First-principles data

B1 ScN; MACE-MPA-0 (a learned potential that was trained on PBE), at its own relaxed structure and not DFT's; E_form -1.91 eV/atom; vs measured: formation enthalpy = -285 kJ/mol (298 K)
Gd-Pd-Bi compound GdPdBi in No. 216; rVV10; bulk modulus 74 GPa